First-principles data

DFT-PBE predicts that the Si$_2$CGe (010) surface (space group Cm, no. 8) (film 6.9 angstroms in thickness) has an average nearest-neighbour interatomic distance of 1.989 Å, a film thickness (nucleus to nucleus) of 6.430 Å and a minimum interatomic distance of 1.804 Å. DFT-PBE gives neutral interstitial silicon in CaSr$_3$Si$_8$ (space group R32, no. 155) (24-atom supercell, referenced to the pure elements) a formation energy of 2.2 eV. DFT-PBEsol gives a neutral titanium vacancy defect (site 1 of 2) in PbHgTi$_4$C$_2$ (space group P$\bar{6}$m2, no. 187) (32-atom supercell, referenced to the pure elements) a formation energy of 4.2 eV. DFT-PBEsol gives ReCaSr$_2$S$_6$ (space group I4/m, no. 87) a volume per atom of 23 Å^3/atom. PBE+D3(BJ) gives the (0001) surface of CO2 (space group P3121) (7.7 Å film) an electron affinity of 3.8 eV. DFT-HSE06 predicts that Zn substituting for B in w-BN (space group P63mc) (1 in 18) (remark: doubtful) has a total magnetization of the cell of 0.994 μB. DFT (LDA) gives a neutral niobium antisite on the molybdenum site in MoW$_2$Nb (space group C2/m, no. 12) (32-atom supercell, referenced to the pure elements) (remark: doubtful: it includes the strain energy of another functional's geometry) a formation energy of -0.2 eV. DFT-PBEsol predicts that WMo$_2$ZrTe$_8$ (space group Pm, no. 6) (remark: doubtful: it includes the strain energy of another functional's geometry) has a ΔH$_{mix}$ relative to ZrMo$_3$Te$_8$ (Pm) and ZrW$_3$Te$_8$ (Pm) of -1.208 meV/atom. DFT-HSE06 predicts that tellurium-site antimony (next to 3 Cd and 1 Hg) in HgCdTe$_2$ (space group R3m, no. 160) (1 in every 14 substituted) has a total magnetization of the cell of 3 μB and a maximum site-projected spin moment of 0.179 μB. PBE+D3(BJ) gives a two-dimensional structure of HfTe$_2$ (hafnium ditelluride) (space group P6$_3$mc, no. 186) (1L nanosheet) an average nearest-neighbour interatomic distance of 2.879 Å, a thickness between the outermost atoms of 3.591 Å and a length of lattice vector a of 3.898 Å. SCAN gives PtTiS$_2$Se$_2$ (space group P$\bar{3}$m1, no. 164) a density of states within about 0.4 eV of the Fermi energy of 0.362 states/eV per atom. DFT-PBE gives the CoLiAs (100) surface (space group P4/nmm, no. 129) (film 9.4 angstroms in thickness) a density of states within about 0.2 eV of the Fermi energy of 0.672 states/eV per atom.